r²SCAN predicts that Ti$_2$NH in P3m1 has a calculated density of 4.78 g cm⁻³, a formation energy with respect to competing phases of -51 meV/atom, an E$_{coh}$ per atom of 5.43 eV atom⁻¹ and a density of states at the Fermi level of 0.25 per eV per atom.
r²SCAN predicts that the (111) surface plane of Ta$_2$Be in I4/mcm has a surface energy γ of 3.1 J/m2.